{"formula": "surface-hydroxylated m-HfO2(-111) (2.3 OH_t and 2.3 OH_br per nm²)", "case": "surface Hf atom (bonded to 7 O; 1.5 Å below the adsorbate-free surface's top heavy atom) beside the adsorbed product of the step O-H* + SiMe3(NMe2) → O-SiMe3* + HNMe2, adsorbed at an areal density of 0.76/nm²", "xc": "HSE06 ΔSCF on r2SCAN+rVV10 geometries", "remark": "its lab check passed, but had no case like this; the product may have lower forms; less sure for a transition metal in a compound", "ΔEB(Hf 4f7/2) relative to the substrate line [eV]": 0.34}
{"formula": "hydroxylated α-cristobalite SiO2(101) (single silanols, 4.9 OH/nm²)", "case": "Hf atom (in C6H19GaHfN3O2; bonded to O and 3 N) of the adsorbed product of the step Ga-O-H* + Hf(NMe2)4 → Ga-O-Hf(NMe2)3* + HNMe2 (earlier: GaMe3 binds at O-H and loses Me as CH4, then H2O replaces the grafted group's Me with OH, releasing CH4 (twice)), adsorbed at an areal density of 0.61/nm²", "xc": "HSE06 ΔSCF on r2SCAN+rVV10 geometries", "remark": "not checked against measurements; the product may have lower forms; less sure for a transition metal in a compound", "Hf 4f7/2 core-level binding energy shift relative to hafnium bonded to 4 nitrogen atoms in gas-phase tetrakis(dimethylamido)hafnium [eV]": 0.63}